Computed values

Crystal & Space group & System & Method & Result \\
\hline
Au3TaS2Te2 & Cmm2 & -1.6% biaxial strain in the (010) plane & DFT (r2SCAN) & distance from Te to its farthest first-shell neighbor 2.748 Å; strain perpendicular to the (010) plane 1.043 % \\
ordered W$_{0.25}$Mo$_{0.75}$Te$_{2}$ & Imm2 & -1.5% biaxial strain parallel to (010) & rev-vdW-DF2 & distance from Te to its farthest first-shell neighbor 2.728 Å; strain perpendicular to the (010) plane 0.769 % \\
In3GaTe3Se & Immm & - & DFT (r2SCAN) & distance from Te to its farthest first-shell neighbor 3.145 Å \\
PtVTe$_{4}$ & P2/m & -3% biaxial strain parallel to (001) & PBE+D3(BJ) & distance from Te to its farthest first-shell neighbor 2.741 Å; strain perpendicular to the (001) plane 3.310 % \\
ordered MnSe$_{0.25}$Te$_{0.75}$ & Pmm2 & - & rev-vdW-DF2 & distance from Te to its farthest first-shell neighbor 2.656 Å \\
gamma-GeTe & Pnma & +2% biaxial strain in the (001) plane & r²SCAN+rVV10 & distance from Te to its farthest first-shell neighbor 3.328 Å; strain perpendicular to the (001) plane -0.593 % \\
Cd2HgTe3 & C222 & +3% biaxial strain in the (001) plane & DFT (PBE) & distance from Te to its farthest first-shell neighbor 2.903 Å; strain perpendicular to the (001) plane -3.970 % \\
ordered Cd$_{0.75}$Hg$_{0.25}$Te & Cm & +1% biaxial strain parallel to (100) & DFT (PBEsol) & distance from Te to its farthest first-shell neighbor 2.834 Å; strain perpendicular to the (100) plane -0.828 % \\
ordered MoS$_{1.5}$Te$_{0.5}$ & Imm2 & +0.75% biaxial strain parallel to (010) & PBE+D3(BJ) & distance from Te to its farthest first-shell neighbor 2.699 Å; strain perpendicular to the (010) plane -0.331 % \\
NbW3Se5Te3 & Cm & +1% biaxial strain in the (100) plane & PBE+D3(BJ) & distance from Te to its farthest first-shell neighbor 2.726 Å; strain perpendicular to the (100) plane -0.552 % \\
Al$_{2}$MnTe$_{4}$ & Fmm2 & -0.8% biaxial strain parallel to (001) & DFT (PBEsol) & distance from Te to its farthest first-shell neighbor 2.666 Å \\
WSTe & Pm & +1% biaxial strain in the (001) plane & rev-vdW-DF2 & distance from Te to its farthest first-shell neighbor 2.745 Å; strain perpendicular to the (001) plane -0.512 % \\
Ge4SSeTe2 & Pm & -2% biaxial strain in the (001) plane & rev-vdW-DF2 & distance from Te to its farthest first-shell neighbor 2.860 Å; strain perpendicular to the (001) plane 1.038 % \\
ordered SnS$_{0.5}$Te$_{0.5}$ & Cm & -3% [100] uniaxial strain & DFT (PBEsol) & distance from Te to its farthest first-shell neighbor 3.114 Å; mean transverse strain ε$_{trans}$ 1.033 % \\
ordered W$_{0.5}$Mo$_{0.5}$Te$_{2}$ & Cm & at 1 GPa & PBE+D3(BJ) & distance from Te to its farthest first-shell neighbor 2.720 Å; relative volume variation -2.034 % \\
MoWSTe$_{3}$ & Pmc2$_{1}$ & +1% biaxial strain parallel to (001) & rev-vdW-DF2 & distance from Te to its farthest first-shell neighbor 2.749 Å; strain perpendicular to the (001) plane -0.526 % \\